Computed values

We ran DFT-r2SCAN on AlIr3Sc4 [P4/mmm] and found that its energy of formation is -1.0 eV/atom.